According to r2SCAN-D4/SMD//B3LYP-D4, the aqueous cleavage of the Si-N bond of Si(OH)3-NHCH3 (a cluster model of SiCN) by HF with H3O⁺ (3 further explicit waters, etchant at 1 mol/L, its parts already together, associative path) (remark: this method missed its lab check; ωB97M-V's Si-N barriers are far below those from measured etch rates) has a Gibbs energy of activation at 25 °C taken as the largest increase from the reactants or any preceding minimum of 36.9 kJ mol⁻¹ and a log10 of the pseudo-first-order Eyring rate constant per bond in s⁻¹ at 25 °C and 1 mol/L preassociated etchant of 6.3.
At the r2SCAN level, an In atom (bonded to 5 O; 3.48 Å from the defect) at an O vacancy holding two H (charge 0; as two H on metals; the missing O was bonded to 4 In; nearest metals In at 2.0 Å, In at 2.1 Å, In at 2.9 Å, In at 3.2 Å and In at 3.6 Å) in In2O3 in the amorphous phase (remark: such values missed their lab check, which had only other elements; a learned potential made the glass; the structure isn't a minimum in HSE06) shows a ¹¹⁵In nuclear quadrupole coupling constant (C_Q) of -148 MHz and an EFG asymmetry parameter η of 0.72.
At the r2SCAN+rVV10//rev-vdW-DF2 level, C2H2_ad → 2 CH_ad on Ir(211) (remark: the same calculation in rev-vdW-DF2 missed its lab check) shows an energy barrier for the surface reaction from the adsorbed initial state of 1.16 eV and a saddle-point energy with respect to the gaseous reactant of -2.66 eV.
At the RPBE//rev-vdW-DF2 level, the bond scission of adsorbed Rh(CH2CHCHCH2) that gives Rh(CH2CHCHCH)* and H* on rhodium (111) (remark: this method puts whole depositions too far uphill) shows a ΔE of reaction with adsorbates at infinite separation of 0.11 eV.
According to r2SCAN+rVV10, SiCl2 on clean anatase TiO2(101) (0.86 intact molecules per nm²) (remark: not checked against measurements; the gap nearly closes, so it's sensitive to the cell and method) has an adsorbate binding energy Eb (more negative = stronger binding) of -3.43 eV.
According to DLPNO-CCSD(T)/CBS//B3LYP-D4 plus ωB97M-V/SMD solvation, the aqueous cleavage of the Ge-H bond of GeH3-H by F⁻ (3 further explicit waters, etchant at 1 mol/L, direct path with no adduct) (remark: this method missed its lab check; the change with temperature is unreliable; ωB97M-V's barriers for Ge and SiGe are far above those from measured etch rates) has a log10 of the Eyring rate constant per bond (s⁻¹) at 80 °C and 1 M etchant of -15.8.
According to r2SCAN+rVV10, HF-modified AlN(0001) (6.0 HF adsorbed per nm², top Al initially 75% NH2-capped and 25% NH3-capped) (1.00 nm² surface cell) (remark: the polar slab has an unscreened field) has a ⟨q_Bader⟩, added H, CN_N = 1 of 0.42 e and a mean H-N bond distance for added H coordinated to 1 N of 1.026 Å.
According to ωB97X-D3(BJ), the gas-phase reaction Si(CH3)3(NHSi(CH3)3) + Si(CH3)(OSiH3)3 → Si(CH3)4 + Si(CH3)3(NHSi(OSiH3)3) (second reactant: a molecular model of a methyl; surface modeled: a low-k organosilicate) has a bond length r(Si–N) (reactant 1, reacting bond) of 1.73 Å, a MBO(Si–N) for the reacting bond in the first reactant of 1.08, a reaction-centre Si charge in the first reactant by Hirshfeld partitioning of 0.42 e, a Si–C bond length (reacting bond, second reactant) of 1.84 Å, a Mayer bond order of the reacting Si-C bond in the second reactant of 1.22 and a second reactant's Hirshfeld charge on the reaction-site silicon atom of 0.57 e.